First-principles data

formula & space group & method & remark & ω_max(Γ) [1/cm] \\
\hline
Y2CrPt3Si4 & P-4m2 & PBEsol & without LO-TO splitting & 389 \\
Ba₄BiNiO₈ & Cmmm & SevenNet-0 (machine-learned potential) & without LO-TO splitting & 551 \\
GeMn₈ & I4/mmm & PET-OMat-S (machine-learned potential) & without LO-TO splitting & 284 \\
Ru2CuAl & P2/m & MACE-MPA-0 (machine-learned potential) & without LO-TO splitting & 300 \\